{"compound": "one Ta atom on free-standing monolayer 1H-MoTe2 with O in place of one Te of the upper face", "system": "at the transition state for passing through", "method": "r²SCAN+rVV10", "remark": "the top is a crossing of two electronic states; the path crosses beside the opening", "out-of-plane position relative to the sheet center plane [Å]": -2.94, "net atomic charge of Ta from Bader analysis [e]": 0.83, "closest Ta–Te distance [Å]": 2.59, "closest Ta–Mo distance [Å]": 2.90, "energy cost of deforming the sheet [eV]": 1.09}
{"compound": "one V atom on free-standing monolayer 1H-WSe2 with two neighbouring Se vacancies in the upper face", "system": "at the transition state for passing through", "method": "r²SCAN+rVV10", "out-of-plane position relative to the sheet center plane [Å]": -2.08, "net atomic charge of V from Bader analysis [e]": 1.07, "Hirshfeld-partitioned spin magnetization on V [μ_B]": 1.22, "net spin moment [μ_B]": 1, "closest V–Se distance [Å]": 2.28, "closest V–W distance [Å]": 2.33}
{"compound": "one H atom on free-standing monolayer h-BN with a Stone-Wales defect", "system": "the relaxed defect's two sides differ, and one is called the upper, at the transition state for passing through", "method": "r²SCAN+rVV10", "remark": "the atom heals the defect", "out-of-plane height above the sheet mid-plane [Å]": -0.17, "net atomic charge of H from Bader analysis [e]": -0.76, "local moment of H in the PAW sphere [μ_B]": 0.01, "smallest separation between the guest hydrogen and any boron atom of the host sheet [Å]": 1.21, "maximum displacement of the membrane atoms [Å]": 0.55, "substrate deformation energy [eV]": 2.03}